r²SCAN run on Pd3AgAu3 (space group P63/m, #176) finished: Fermi-level density of states g(EF) in the presence of SOC = 0.37 per eV per atom
r²SCAN run on HfTi4Bi4 (space group I4/m, #87) finished: Fermi-level density of states g(EF) in the presence of SOC = 0.54 per eV per atom
r2SCAN+rVV10 run on La4SbSe3 (space group I4/mmm) finished: Fermi-level density of states g(EF) in the presence of SOC = 0.53 per eV per atom
r²SCAN run on Pt4Zn5Ga2 (space group P2/m, #10) finished: Fermi-level density of states g(EF) in the presence of SOC = 0.26 per eV per atom